Computed values

the gas-phase dissociative electron attachment e⁻ + ReOCl → ReCl⁻ + O
functional: ωB97M-V//ωB97X-D3(BJ)
remark: not checked against measurements; includes a large, rough spin-orbit shift
thermochemical threshold energy at 0 K: 4.84 eV

SbH₂⁻ formation through loss of neutral NH₂ in DEA to gaseous SbH₂(NH₂)
functional: r²SCAN-D4//ωB97X-D3(BJ)
remark: not checked against measurements
thermochemical threshold energy at 0 K: 1.09 eV

the gas-phase ion-pair formation e⁻ + Pd(allyl)(NH2) → Pd(NH2)⁻ + allyl⁺ + e⁻
functional: CCSD(T)//ωB97X-D3(BJ)
remark: not checked against measurements
thermochemical threshold energy at 0 K: 9.75 eV

gas-phase dissociative electron attachment e⁻ + AlMeI → AlI + CH3⁻
functional: CCSD(T)//ωB97X-D3(BJ)
remark: not checked against measurements
thermochemical threshold energy at 0 K: 1.43 eV

the gas-phase dissociative electron attachment e⁻ + Sn(SiCl3)Cl3 → SnCl3⁻ + SiCl3
functional: ωB97M-V//ωB97X-D3(BJ)
remark: not checked against measurements
thermochemical threshold energy at 0 K: -1.46 eV

appearance of Cl⁺ from gaseous SiClBrI₂ under electron impact (co-products: SiBrI₂ + 2 e⁻)
functional: ωB97M-V//ωB97X-D3(BJ)
remark: not checked against measurements
thermochemical threshold energy at 0 K: 17.41 eV

Cl⁻ production by DEA to gas-phase AlHCl₂ with AlHCl as the neutral fragment
functional: r²SCAN-D4//ωB97X-D3(BJ)
remark: not checked against measurements
thermochemical threshold energy at 0 K: 1.40 eV

Cl⁻ production by DEA to gas-phase CuCl(PF₃) with Cu(PF₃) as the neutral fragment
functional: r²SCAN-D4//ωB97X-D3(BJ)
remark: not checked against measurements
thermochemical threshold energy at 0 K: 1.49 eV

the gas-phase dissociative ionization e⁻ + ZnEt(iBu) → Zn(iBu) + C2H5⁺ + 2 e⁻
functional: B2GP-PLYP-D3(BJ)//ωB97X-D3(BJ)
remark: not checked against measurements
thermochemical threshold energy at 0 K: 10.86 eV

reaction SiCl₃(g) + e⁻ → SiCl₂⁻(g) + Cl(g)
functional: CCSD(T)//ωB97X-D3(BJ)
remark: not checked against measurements
thermochemical threshold energy at 0 K: 1.61 eV

reaction SnO₂(g) + e⁻ → SnO⁺(g) + O(g) + 2e⁻
functional: B2GP-PLYP-D3(BJ)//ωB97X-D3(BJ)
remark: not checked against measurements
thermochemical threshold energy at 0 K: 12.11 eV

the gas-phase dissociative electron attachment e⁻ + AsH2(NHtBu) → AsH2 + NHtBu⁻
functional: r²SCAN-D4//ωB97X-D3(BJ)
remark: not checked against measurements
thermochemical threshold energy at 0 K: 1.65 eV

gas-phase dissociative ionization e⁻ + Ni(EtCp)F → NiF + EtCp⁺ + 2 e⁻
functional: r²SCAN-D4//ωB97X-D3(BJ)
remark: not checked against measurements; an electronic state is unsure; a ground state's spin is unsure
thermochemical threshold energy at 0 K: 11.61 eV

gas-phase dissociative electron attachment e⁻ + SeMe(vinyl) → Se(vinyl) + CH3⁻
functional: CCSD(T)//ωB97X-D3(BJ)
remark: not checked against measurements
thermochemical threshold energy at 0 K: 2.55 eV

TiF⁻ formation through loss of neutral NH₂ in DEA to gaseous TiF(NH₂)
functional: B2GP-PLYP-D3(BJ)//ωB97X-D3(BJ)
remark: not checked against measurements
thermochemical threshold energy at 0 K: 3.13 eV

gas-phase dissociative electron attachment e⁻ + Ir(Me-amd)(cod) → Ir(cod)⁻ + Me-amd, Me-amd: N,N'-dimethylacetamidinato, cod: 1,5-cyclooctadiene
functional: B2GP-PLYP-D3(BJ)//ωB97X-D3(BJ)
remark: not checked against measurements
thermochemical threshold energy at 0 K: 4.65 eV